Computed values

| formula | space group | system | method | remark | result |
|---|---|---|---|---|---|
| orthorhombic TiSi2 (titanium disilicide) | Fddd | C54 structure, axes b < a < c, in biaxial tension in (001), equal strains in the plane, free along its normal | RPBE | - | average in-plane true stress at 0.8% biaxial strain 2.42 GPa; average in-plane true stress at 2% biaxial strain 5.63 GPa; average in-plane true stress at 4% biaxial strain 9.91 GPa; average in-plane true stress at 6% biaxial strain 13.0 GPa; average in-plane true stress at 8% biaxial strain 15.2 GPa; average in-plane true stress at 10% biaxial strain 16.9 GPa |
| silanol-terminated SiO2 (α-cristobalite, (101) face) with 4.9 single ≡Si–OH sites per nm² | - | O atom (in ClH2HfO2; bonded to H and Hf; one of 2 alike) of the adsorbed product of the step O-HfCl2(OH)* + H2O → O-HfCl(OH)2* + HCl (earlier: HfCl4 binds at O-H and loses Cl as HCl, then H2O replaces the grafted group's Cl with OH, releasing HCl), adsorbate coverage of 0.61 per nm² | r²SCAN ΔSCF on r²SCAN+rVV10 geometries | its lab check passed, but had no case like this; the product may have lower forms | O 1s BE (vs. E_vac of the adsorbate-free surface, one-point calibration to experiment) 537.93 eV; ΔEB(O 1s) relative to the substrate line -0.04 eV; initial-state contribution to the substrate-referenced oxygen 1s binding-energy shift -0.10 eV; final-state relaxation term in BE(O 1s) − BE(substrate O 1s) 0.06 eV |
| HNMe2 adsorbed on fluorinated α-Al2O3(0001), with 15.3 bridging F per nm² | - | adsorbed without dissociation, 0.73/nm² | HSE06-D3//r²SCAN+rVV10 | not checked against measurements | adsorption energy, defined as E(adsorbate/surface) − E(surface) − E(free adsorbate) -0.30 eV |
| tetragonal TaP (tantalum monophosphide) | I41md | suspended (112)-oriented film, 1.09 nm in thickness,, thickness: 10 atomic layers, surfaces: nonequivalent, top termination: Ta, temperature: 300 K, current direction: [1-10] | PBEsol on rescaled r²SCAN geometries | not checked against measurements; functionals differ widely on its moments | ballistic conductance per unit width G/W 3.78 G₀/nm; ballistic conductance normalised to cross-sectional area 0.271 ×10¹⁵ S/m²; conductance per unit cross section relative to bulk in the ballistic limit 5.00; conductivity relative to bulk at the same constant relaxation time 2.00 |
| bare RuAl(110) | - | N atom (in C11H22HfN3; bonded to 2 C and Hf; one of 2 alike) of reacted HfCp(NMe2)3 (split into C11H22HfN3 (on Al and Ru) and H (on Ru)), coverage 1.00 per nm² | r²SCAN on r²SCAN+rVV10 geometries | other products may be lower; the hole is probably overscreened in this small cell | atoms-in-molecules (AIM) charge on N with the core vacancy present and its charge counted -1.19 e; screening electrons gained by the adsorbate with the core hole (Bader count, which overstates charge transfer) 0.66 |
| a free-standing (110) film of 8 cation layers cut from polar orthorhombic (Pca21) HfO2 | - | polar axis c, with 3 × (O replaced by 2 F) on each face per 36 Å² cell | r²SCAN+rVV10 | not checked against measurements; it may have no barrier to the lower form; only metastable | ⟨d(F–cation)⟩ for surface F bound to 1 cation 1.88 Å; avg. Bader charge of surface F (1-fold cation-coordinated) -0.65 e; mean surface M–(μ_2-F) bond distance 2.13 Å; ⟨q_Bader⟩ of surface F_2c -0.75 e; mean surface M–(μ_3-F) bond distance 2.25 Å; ⟨q_Bader⟩ of surface F_3c -0.76 e |
| CuAl2 | I4/mcm | O migration by the interstitial mechanism, at the highest saddle for diffusion along [001], O next to 3 Al | DFT-r2SCAN | - | O Bader charge -1.76 e; volume of the O atom's Bader basin 12.5 Å3 |
| monoclinic (P21/c) HfO2 with Nd on 18.8% of the cation sites and compensating vacancies on 4.69% of the O sites | - | stress-free, one quasi-random Hf26Nd6O61 cell | r²SCAN+rVV10 | not checked against measurements | isotropic aggregate bulk modulus, (KV + KR)/2 164 GPa; polycrystalline shear modulus in the Hill approximation 79 GPa |
| cubic Cu (copper) | Fm-3m | suspended (111)-oriented film, 1.24 nm in thickness,, 6 monolayers | RPBE on rescaled r²SCAN geometries | - | DOS at EF 0.325 states/(eV atom) |
| am-InGaZnO4 | - | O atom (bonded to 1 In, 1 Ga and 2 Zn; 3.17 Å from the defect) at interstitial H (charge -1; as H on metal; nearest metals Zn at 1.6 Å, In at 2.1 Å, Zn at 2.8 Å, In at 3.0 Å and Ga at 3.3 Å) | LAK on r²SCAN geometries | such values missed their lab check; a learned potential made the glass; usually not the lowest form at this charge | ¹⁷O quadrupole coupling constant (C_Q) 3.35 MHz |
| gas-phase dissociative electron attachment e⁻ + c-C4F8 → c-C4F7⁻ + F | - | parent molecule: octafluorocyclobutane | ωB97M-V//ωB97X-D3(BJ) | not checked against measurements | thermochemical threshold at 0 K 1.76 eV |
| gaseous ReF | - | name: rhenium monofluoride | ωB97X-D3(BJ) | a ground state's spin is unsure | E_ZPE 0.043 eV; ωe 697 cm-1 |
| a shorted capacitor of tetragonal (P4mm) KNbO3 (001) between Pd(001) electrodes | - | 17 cation planes thick, ending in KO, fcc Pd strained to fit the film, abrupt single-domain model | r²SCAN+rVV10 | the same calculation in HSE06 missed its lab check | electron injection barrier at the electrode from which the polarization points away 1.55 eV; φBn at the interface where P points from the film into the electrode 0.77 eV; φBp at the interface where P points from the electrode into the film 0.42 eV; hole barrier Φh at the interface with positive bound polarization charge 1.21 eV |
| electron-induced loss of a singly charged iodine cation from gas-phase AlHI2 leaving neutral AlHI and 2 free electrons | - | - | r²SCAN-D4//ωB97X-D3(BJ) | not checked against measurements | thermochemical threshold at 0 K 13.78 eV |
| gas-phase reaction GaMe2Br → GaMe2 + Br | - | - | a collision-limit estimate on ωB97M-V//PBE0-D3(BJ) | not checked against measurements | maximum possible log10 k∞ at 200 °C, k∞ in s⁻¹ -26.5; maximum possible log10 k∞ at 300 °C, k∞ in s⁻¹ -19.0; maximum possible log10 k∞ at 400 °C, k∞ in s⁻¹ -13.7 |
| amorphous In-Ga oxide (In:Ga = 1:5) | - | Ga atom (bonded to 6 O; 3.44 Å from the defect) at an O vacancy holding two H (charge 0; as two H on metals; the missing O was bonded to 1 In and 3 Ga; nearest metals Ga at 2.1 Å, Ga at 2.1 Å, In at 2.3 Å, Ga at 2.8 Å and In at 3.5 Å) | LAK on r²SCAN geometries | such values missed their lab check; a learned potential made the glass | ⁷¹Ga NMR quadrupolar coupling parameter C_Q 12.6 MHz |
| bare W(110) surface | - | reaction SiH(NMe2)3 → Si(NMe2)3* + H* (SiH(NMe2)3 = tris(dimethylamino)silane) at a full inhibitor layer of aniline (bound by aniline → C6H6N* + ½ H2; 2.0 per nm²), 1.48 nm² surface unit cell, gas-phase pressure of 10 Pa | transition-state theory on rev-vdW-DF2//r²SCAN+rVV10 | not checked against measurements; assumes that the H is carried off; its electronic state is in doubt; with estimated vibrations | log10 of the net rate per site in s⁻¹ at 150 °C, ignoring competing reactions -2.1; log10 of the net rate per site in s⁻¹ at 250 °C, ignoring competing reactions -2.5; log10 of the net rate per site in s⁻¹ at 350 °C, ignoring competing reactions -2.7 |
| Cl-terminated Si(100)-(2×1) (one Cl per dimer atom) | - | one impact of a neutral 5 eV H atom, incident along the normal, on a line that passes 1.91 Å from Si 1.2 Å below the top and 0.14 Å from Si 2.5 Å below the top, slab at 0 K, at the moment of the greatest force on the projectile | r²SCAN molecular dynamics | one trajectory, not a mean | instantaneous force on the projectile 26.8 eV/Å; projectile distance to the closest silicon atom 1.01 Å; depth z of the projectile (z = 0 at the topmost host atom, z > 0 below) 1.46 Å; projectile KE 0.06 eV |
| gas-phase ion-pair formation e⁻ + GaMe(SMe) → GaMe⁺ + SMe⁻ + e⁻ | - | - | r²SCAN-D4//ωB97X-D3(BJ) | not checked against measurements | thermochemical threshold at 0 K 8.01 eV |
| the reaction Ir(CH2CHCH2)3(g) + 6 HCHO(g) → Ir(s) + 9/2 C2H4(g) + 6 CO(g) + 9/2 H2(g) | - | - | RPBE//rev-vdW-DF2 | this method missed its lab check, putting depositions too far uphill | reaction energy (electronic) 1.26 eV; thermodynamic driving force as ΔG of reaction at 200 °C, each gas at 1 bar -5.12 eV; thermodynamic driving force as ΔG of reaction at 300 °C, each gas at 1 bar -6.25 eV; thermodynamic driving force as ΔG of reaction at 400 °C, each gas at 1 bar -7.37 eV |
| gas-phase dissociative ionization e⁻ + MoCpH2 → MoCpH⁺ + H + 2 e⁻ | - | - | ωB97M-V//ωB97X-D3(BJ) | not checked against measurements | thermochemical threshold at 0 K 9.14 eV |
| Si27C18O45H54 supercell representing low-k OSG (SiCOH) with 2 terminal methyls per 3 Si | - | reaction Si-CH3 + H2 → Si-H + CH4 of one molecule with one Si-CH3 bond, mean from a sample of 3 typical bonds | r²SCAN on r²SCAN+rVV10 geometries | the same calculation in r2SCAN+rVV10 missed its lab check on reaction energies; the glass is a bond-switching model | energy change on reaction (starting from the free gas and the empty glass, by-product lost to the gas phase, negative if energetically favoured) -0.17 eV |
| the reaction SiCl3OC(CH3)(CHC(CH3)(O))* → SiCl2OC(CH3)(CHC(CH3)(O))* + Cl* on Si-terminated MnP-type RhSi(011) (axes b < a < c) | - | - | RPBE//rev-vdW-DF2 | a lower, chelated state may have been missed | activation energy from the adsorbed reactant 1.03 eV |
| loss of one Cl atom from adsorbed SiCl3 to the surface, forming SiCl2* and Cl*, on Si-terminated NiSi2(111) | - | - | RPBE//rev-vdW-DF2 | not checked against measurements | ΔE_rxn (species adsorbed separately) 0.03 eV |
| reaction Ru(PhEt)(chd)* → Ru(chd)* + PhEt* on Ru(0001) precovered with 10.1 H per nm² | - | 1.59 nm² cell, PhEt: ethylbenzene, chd: 1,3-cyclohexadiene | RPBE//rev-vdW-DF2 | the search may have missed a lower arrangement of the layer; the path may rise further; only an estimate, as no saddle converged; the reactant is unbound in this method, so this means little | activation energy from the adsorbed reactant 1.51 eV |
| Si-N cleavage reaction in silicon nitride wet etching by aqueous NH2O⁻ (model cluster Si(OH)3-NH2) | - | 1 M etchant, 3 more waters treated explicitly, associative channel | LC-ωPBE-D3(BJ)/SMD//B3LYP-D4 | this method missed its lab check | Int3 adduct free energy vs. free reactants (25 °C) -13.0 kJ mol⁻¹; Gibbs free energy change at 25 °C on going from the separated reactants to transition state 4 (breaking of the Si-N bond) -5.9 kJ mol⁻¹; ΔGPC relative to isolated reactants (T = 25 °C) -43.2 kJ mol⁻¹ |
| the gas-phase ion-pair formation e⁻ + S(O)H → SO⁺ + H⁻ + e⁻ | - | - | ωB97M-V//ωB97X-D3(BJ) | not checked against measurements | thermochemical threshold at 0 K 12.04 eV |
| monoclinic WO3 (tungstia) | P21/c | H dopant on an O site (HO), at the 4e position coordinated by 2 W atoms, mean bond length 1.91 Å, optimal growth conditions for incorporation, with H and O chemical potentials of -0.71 and -2.3 eV referenced to the pure elements | r²SCAN with HSE06 band edges | a lower state may be missing; not checked against measurements | E_form at the VBM (q = +1) -0.83 eV; formation energy (EF = Eg/2) 0.72 eV |
| amorphous Si3N4 with 4.3 NH2 and 4.3 NH per nm² | - | (cyclopentadienyl)tris(dimethylamido)hafnium adsorbed on a full inhibitor layer of acetylacetone (enol) (bound by Hacac + NH2* → C5H7O2* + NH3; 3.4 per nm²), 1.16 nm² cell | optB88-vdW//r²SCAN+rVV10 | not checked against measurements; one patch of a glass that a learned potential made; the slab has a lower form | ΔE_ads for the molecularly adsorbed state (negative = stable) -0.87 eV |
| cubic Rh (elemental rhodium) | Fm-3m | randomly located carbon interstitial defects (C_i), N_defects/N_sites = 2.9/100 | DFT-PBEsol | - | minimum C–C nearest-neighbor distance 2.86 Å; closest C···Rh contact 1.94 Å; minimum Rh–Rh nearest-neighbor distance 2.58 Å |
| amorphous mixed oxide of indium, gallium and zinc in the atomic proportions 4:2:3 | - | Zn atom (bonded to 5 O at 1.94 to 2.42 Å), defect-free, melt-quenched sample 2 | LAK on r²SCAN geometries | such values missed their lab check; a learned potential made the glass; the sign means little, as η is near 1 | QCC C_Q for Zn-67 -17.1 MHz |
| AlN (10-10) surface, bare before adsorption, with 6.5 × 10¹⁴ H atoms/cm² adsorbed | - | 0.93 nm² surface cell | r²SCAN+rVV10 | from a provisional projection | initial mean ICOHP of intact N–Al backbonds, surface N later bonded to 1 added H -6.81 eV; mean ICOHP per intact N–Al back bond in the modified surface, surface N carrying 1 added H -5.44 eV |